Simulation summary

Ba2YInO5 [Cmc21], holes by HSE06 with spin–orbit coupling (remark: The holes are so heavy that they may hop rather than move in bands, which the calculation assumes) -> maximum power factor divided by relaxation time at room temperature 5.3 ×10¹⁰ W/(m K² s)
K2ZrSi3O9 [P63/m], electrons by r2SCAN with spin–orbit coupling -> maximum power factor divided by relaxation time at room temperature 9.5 ×10¹⁰ W/(m K² s)
Bi2Ge3S6 [C2/m], holes by r2SCAN with spin–orbit coupling (remark: The undoped crystal's own electrons and holes change the coefficient by 10 μV/K or more up to 10¹⁸ per cm³ at 300 K, up to 10¹⁹ at 600 K and up to 10²⁰ at 900 K, and the second set's often at heavier doping and lower temperature too. Those values, of which some even have their sign reversed, hang on the gap, and on giving electrons and holes the same relaxation time. r2SCAN usually makes a gap too narrow. HSE06 gives these bands a gap of 0.38 eV) -> maximum power factor divided by relaxation time at room temperature 6.3 ×10¹⁰ W/(m K² s), maximum power factor divided by relaxation time at 600 K 11 ×10¹⁰ W/(m K² s), maximum power factor divided by relaxation time at 900 K 14 ×10¹⁰ W/(m K² s)
BaZr2F10 [C2/c], holes by HSE06 with spin–orbit coupling (remark: The holes are so heavy that they may hop rather than move in bands, which the calculation assumes) -> maximum power factor divided by relaxation time at room temperature 3.4 ×10¹⁰ W/(m K² s)
Bi2Te3 [P-3m1], holes by HSE06 with spin–orbit coupling -> maximum power factor divided by relaxation time at 600 K 28 ×10¹⁰ W/(m K² s), maximum power factor divided by relaxation time at 900 K 54 ×10¹⁰ W/(m K² s)
Sc(NH3)Br3 [P-1], free carriers (electrons) by r2SCAN with spin–orbit coupling (remark: The electrons are so heavy that they may hop rather than move in bands, which the calculation assumes) -> maximum power factor divided by relaxation time at 600 K 4.7 ×10¹⁰ W/(m K² s), maximum power factor divided by relaxation time at 900 K 4.9 ×10¹⁰ W/(m K² s)
NbOCl3 [P-421m], holes by r2SCAN with spin–orbit coupling (remark: The holes are so heavy that they may hop rather than move in bands, which the calculation assumes) -> maximum power factor divided by relaxation time at 600 K 17 ×10¹⁰ W/(m K² s), maximum power factor divided by relaxation time at 900 K 19 ×10¹⁰ W/(m K² s)
ordered Cd0.2Zn0.8Te [P3m1], free carriers (electrons) by HSE06 with spin–orbit coupling -> peak τ-scaled power factor σS²/τ at room temperature under the constraint abs(S) ≥ 100 μV K⁻¹ 1.3 ×10¹⁰ W/(m K² s), peak τ-scaled power factor σS²/τ at 600 K under the constraint abs(S) ≥ 100 μV K⁻¹ 4.0 ×10¹⁰ W/(m K² s)
Sn3O4 [P42/mbc], free carriers (electrons) by HSE06 with spin–orbit coupling -> peak τ-scaled power factor σS²/τ at 600 K under the constraint abs(S) ≥ 100 μV K⁻¹ 16 ×10¹⁰ W/(m K² s)
Sr2ZnSi2O7 [P-421m], holes by r2SCAN with spin–orbit coupling -> maximum power factor divided by relaxation time at room temperature 6.2 ×10¹⁰ W/(m K² s), maximum power factor divided by relaxation time at 600 K 13 ×10¹⁰ W/(m K² s), maximum power factor divided by relaxation time at 900 K 16 ×10¹⁰ W/(m K² s)
Lu2Ge2O7 [C2/m], holes by HSE06 with spin–orbit coupling -> maximum power factor divided by relaxation time at room temperature 13 ×10¹⁰ W/(m K² s), maximum power factor divided by relaxation time at 600 K 21 ×10¹⁰ W/(m K² s), maximum power factor divided by relaxation time at 900 K 23 ×10¹⁰ W/(m K² s)
Sr5Nb4O15 [P-3c1], holes by r2SCAN with spin–orbit coupling (remark: The holes are so heavy that they may hop rather than move in bands, which the calculation assumes) -> maximum power factor divided by relaxation time at 600 K 14 ×10¹⁰ W/(m K² s), maximum power factor divided by relaxation time at 900 K 15 ×10¹⁰ W/(m K² s)
As2Se3 [P-1], electrons by r2SCAN with spin–orbit coupling -> maximum power factor divided by relaxation time at 600 K 19 ×10¹⁰ W/(m K² s), maximum power factor divided by relaxation time at 900 K 25 ×10¹⁰ W/(m K² s)
PrZn3P3 [P63/mmc], free carriers (electrons) by HSE06 hybrid DFT -> maximum power factor divided by relaxation time at room temperature 13 ×10¹⁰ W/(m K² s), maximum power factor divided by relaxation time at 600 K 38 ×10¹⁰ W/(m K² s)
LuScO3 [P63/mmc], holes by HSE06 with spin–orbit coupling -> maximum power factor divided by relaxation time at room temperature 14 ×10¹⁰ W/(m K² s), maximum power factor divided by relaxation time at 600 K 41 ×10¹⁰ W/(m K² s), maximum power factor divided by relaxation time at 900 K 60 ×10¹⁰ W/(m K² s)
Sn2Sb2Te5 [P-3m1], holes by r2SCAN with spin–orbit coupling (remark: The undoped crystal's own electrons and holes change the coefficient by 10 μV/K or more up to 10¹⁸ per cm³ at 300 K, up to 10¹⁹ at 600 K and up to 10²⁰ at 900 K, and the second set's often at heavier doping and lower temperature too. Those values hang on the gap, and on giving electrons and holes the same relaxation time. r2SCAN usually makes a gap too narrow. HSE06 gives these bands a gap of 0.15 eV) -> maximum power factor divided by relaxation time at 600 K 60 ×10¹⁰ W/(m K² s), maximum power factor divided by relaxation time at 900 K 82 ×10¹⁰ W/(m K² s)